DFT results

M'-gadolinium orthotantalate, Ti on the Ta site, doped with 25% titanium by HSE06 hybrid DFT => computed maximum bandgap in the neighbourhood of the Fermi energy 4.375 eV, computed energy of the lowest unoccupied state relative to the highest occupied state 0.279 eV, net spin magnetisation per cell 27 μ_B, highest spin moment of any atom 6.935 μ_B
Ge (germanium) (space group P4₂/mnm) by r2SCAN meta-GGA => a-axis lattice constant 5.577 Å, c-axis lattice parameter 10.02 Å
La2CuZn4Al3 (space group P-4m2), Cd substituting for Al (4-fold site), 16.7% Cd by mBEEF => mean density of states in a window of roughly ±0.4 eV centred on E_F 0.495 states/eV per atom
GaFe₆Ge (space group P-6m2), neutral Fe vacancy (site 2 of 2), 24-atom host supercell by HSE06 hybrid DFT => mean density of states in a window of roughly ±0.4 eV centred on E_F 0.348 states/eV per atom, spin polarisation in the vicinity of the Fermi level -32.87 %, net spin magnetisation per cell 46.25 μ_B, highest spin moment of any atom 2.942 μ_B